Formula; Case; Theory; Remark; Result
Gd-doped antipolar orthorhombic Pbca ZrO2 with 6.25% Gd on the cation sites and 1.56% charge-compensating O vacancies on the O sites; polar-phase (001) in-plane lattice, ε∥ = +1%, this phase in its lowest-energy epitaxial orientation, single quasirandom Zr30Gd2O63 supercell; r2SCAN+rVV10; -; "mean qB(Gd) 2.19 e; mean qB(Zr) 2.69 e; mean qB(O) -1.35 e"
polar Pca2₁ phase of Hf0.5Zr0.5O2 with 6.25 cat.% Gd and compensating vacancies on 1.56% of O sites; (001) layer biaxially strained by +1%, one Hf15Zr15Gd2O63 quasirandom cell, no configurational averaging; r2SCAN+rVV10; -; "mean qB(Gd) 2.20 e; mean qB(Hf) 2.73 e; mean qB(Zr) 2.69 e; mean qB(O) -1.36 e"
tetragonal (P42/nmc) HfO2 co-doped with Gd on 3.12% and Sc on 3.12% of the cation sites, with compensating vacancies on 1.56% of the O sites; zero stress, one Hf30GdScO63 special quasirandom structure (SQS); r2SCAN+rVV10; the tetragonal cell is distorted, and is tetragonal only on average; "mean qB(Gd) 2.22 e; mean qB(Hf) 2.73 e; mean qB(Sc) 2.11 e; mean qB(O) -1.37 e"
antipolar orthorhombic (Pbca) ZrO2 with Gd on 6.25% of the cation sites and F on 3.12% of the anion sites; stress-free, one quasi-random Zr30Gd2O62F2 cell; r2SCAN+rVV10; -; "mean qB(Gd) 2.22 e; mean qB(Zr) 2.69 e; mean qB(O) -1.35 e; mean qB(F) -0.82 e"
tetragonal P42/nmc HfO2 with Gd substituting 6.25% of the cation sites and charge-compensating vacancies on 1.56% of the O sites; polar-phase (001) in-plane lattice, ε∥ = +2%, this phase in its lowest-energy epitaxial orientation, single quasirandom Hf30Gd2O63 supercell; r2SCAN+rVV10; the tetragonal cell is distorted, and is tetragonal only on average; "mean qB(Gd) 2.22 e; mean qB(Hf) 2.73 e; mean qB(O) -1.37 e"